Simulation summary

DD-r2SCAN gives the vacancy–titanium complex (v_N–Ti_Si) in β-Si₃N₄ (in its lowest form at each charge) (remark: not checked against measurements) a relaxation volume in charge state +1 with the Fermi level at the valence band maximum of 0.7 Å³, a relaxation volume at charge +1, Fermi level at the bottom of the conduction band of 3.0 Å³, a slope of defect formation energy vs. (001) biaxial tensile strain, charge state +1, Fermi level at VBM of 5 meV/%, a rate of change of the formation energy with uniaxial-stress tensile strain along [100], q = +1, Fermi energy at the valence band edge, lowest value over orientations of -67 meV/% and a max. dE_f/dε over orientations (uniaxial stress ∥ [100], tensile ε > 0, q = +1, EF = E_VBM) of 60 meV/%.
PBEsol gives the tantalum–vacancy pair (v_Ti–Ta_Ti) in α-Ti (P6₃/mmc, #194) (in the lowest form on its migration path) (remark: a rival form or path lies close; this method missed its lab check) an Ω_rel of -5.7 Å³.